First-principles data

According to r²SCAN+D3(BJ), the neutral Zr vacancy (VZr) in vacancy-ordered double perovskite Rb₂ZrCl₆ (36-atom supercell, referenced to the pure elements) has a formation energy of 14.8 eV.

According to PET-OMat-S (machine-learned potential), cubic MgIrRhAl (110) (F4̄3m, cubic) (6.4-Å-thick slab) has a surface energy of 1.8 J/m².

According to DFT-PBEsol, the (100) surface of SiGe (Pmma) (7.8 Å film, hydrogen-capped) has an electron affinity of 3.5 eV.

According to DFT (LDA), rhombohedral MnHgTe₂ (112̄0) (R3̄m, rhombohedral) (7.6-Å-thick slab) (remark: doubtful: it includes the strain energy of another functional's geometry) has a surface energy of 0.6 J/m².

At the TM level, neutral H in an interstitial position (Hᵢ) in monoclinic PbSn₄Se₅ (C2/m, monoclinic) (30-atom supercell, referenced to the pure elements) (remark: doubtful: it includes the strain energy of another functional's geometry) shows a formation energy of 1.0 eV.

According to DFT-PBEsol, Ba on the Sr site (BaSr) in tetragonal SrAg₂Si₂ (I4/mmm, tetragonal) (substituted fraction x = 1/5) has a substitution energy of 0.2 eV.

According to DFT-PBEsol, CaMg3Zn (P21/m) has a formation energy of -0.1 eV per atom.

At the DD-RSH-CAM level, the neutral N vacancy (VN) in trigonal K₂NaAg₃C₆N₆ (P3̄1m, trigonal) (supercell of 36 atoms) (remark: doubtful: the step to a band edge, which was taken from another method's bands, may not hold here) shows a calculated widest gap near the Fermi level of 4.646 eV and a calculated gap between filled and empty levels of 4.646 eV.

According to N12, orthorhombic MgCd₂Se₃ (010) (Imm2, orthorhombic) (19.2-Å-thick slab) has a calculated band gap of 1.5 eV.

At the r²SCAN+D3(BJ)-ATM level, a neutral Mg antisite on the In site (MgIn) (site 1 of 2) in rhombohedral MgIn₂GeO₆ (R3, rhombohedral) (supercell of 40 atoms) shows a net spin moment of the cell of 1 μB and a largest spin moment on one atom of 0.110 μB.

According to DFT-HSE06, Zn substituting for Pd in LaPdP (P63/mmc) (1 in 8) (remark: doubtful: it includes the strain energy of another functional's geometry) has a substitution energy of 1.9 eV.

According to r²SCAN+SOC, O on the N site (ON) in cubic Hf₃ZrN (Pm3̄m, cubic) (substituted fraction x = 1/8) has a density of states within about 0.4 eV of the Fermi level of 0.779 states/eV per atom.

At the Stillinger-Weber (force field) level, Cd3HgS3Se (Cm) (remark: without LO-TO splitting) shows a highest zone-center phonon frequency of 368 cm⁻¹.

At the SevenNet-0 (machine-learned potential) level, Se on the Pd site (SePd) in NiAs-type PdTe (substituted fraction x = 1/16) shows a substitution energy of 1.1 eV.

In the lab, Hf2TlC (P63/mmc) shows a = 3.32, c = 14.63 Å (Cr2AlC type (H-phase)). According to DFT-r2SCAN, Hf2TlC (P63/mmc) has a lattice constant a of 3.333 Å and a lattice constant c of 14.76 Å.

At the DFT-PBEsol level, the neutral S vacancy (VS) (next to 2 Mo and 1 Nb) in a sheet of NbW₂Mo₂S₁₀ (supercell of 30 atoms) shows a work function of 5.7 eV.

According to revTPSS, Co on the Mn site (CoMn) in cubic MnRu₂Sb (Fm3̄m, cubic) (substituted fraction x = 1/8) has a density of states within about 0.4 eV of the Fermi level of 0.588 states/eV per atom, a spin polarisation near the Fermi level of 78.84 %, a net spin moment of the cell of 30.1 μB and a largest spin moment on one atom of 3.484 μB.

At the DFT-HSE06 level, orthorhombic WMo (010) (Amm2, orthorhombic) (4.4-Å-thick slab) shows a work function of 4.6 eV.

At the SOGGA11 level, Hf on the W site (HfW) in D019 WCo₃ (P6₃/mmc, hexagonal) (substituted fraction x = 1/6) shows a density of states within about 0.4 eV of the Fermi level of 0.920 states/eV per atom.

At the DFT-HSE06 level, tetragonal Mg₂TiAu₃ (110) (P4/mmm, tetragonal) (8.9-Å-thick slab) (remark: doubtful: it includes the strain energy of another functional's geometry) shows a surface energy of 1.1 J/m².

At the DFT-r2SCAN level, the (010) surface of NiTi (Pnma) (6.1 Å film) shows a density of states within about 0.2 eV of the Fermi level of 1.209 states/eV per atom.

According to HISS, a 2D form of trigonal CoCl₃ (P3̄1m, trigonal) (2 ML) has a calculated smallest direct gap of 4.065 eV.

At the DFT-r2SCAN level, a neutral Y antisite on the Al site (YAl) (8-fold site) in tetragonal Y₅PdAl₄ (P4/mmm, tetragonal) (supercell of 40 atoms) shows a density of states within about 0.4 eV of the Fermi level of 0.593 states/eV per atom.

At the rMS-RPBEl level, the neutral Pd vacancy (VPd) in monoclinic YPd₄Ga₈ (C2/m, monoclinic) (26-atom supercell, referenced to the pure elements) (remark: doubtful: it includes the strain energy of another functional's geometry) shows a formation energy of 1.5 eV.